Computed values

transition-state theory on r²SCAN+rVV10 (no better than guessing on published processes) gives the initial uptake of tricarbonyl(trimethylenemethane)ruthenium with no inhibitor on Ru(0001), with a quarter layer of O in hcp hollows (2×2) versus amorphous SiO2 with 4.1 OH per nm² (precursor at 10 Pa) (remark: this method missed its lab check on sticking probabilities; first steps on ideal surfaces, not a film's selectivity; one patch of a glass that a learned potential made; the limits are for a further step that takes 1 s or no time; the reference surface relaxed to a lower form; the slab has a lower form; this approach missed its lab check on selectivity; uptake on O-covered Ru may be too high) a lower limit of log10 of the uptake rate on O-covered Ru over that on SiO2 (250 °C) of 7.3, a lower limit of log10 of the uptake rate on O-covered Ru over that on SiO2 (350 °C) of 7.0, a upper limit of log10 of the uptake rate on O-covered Ru over that on SiO2 (250 °C) of 8.8 and a upper limit of log10 of the uptake rate on O-covered Ru over that on SiO2 (350 °C) of 10.3.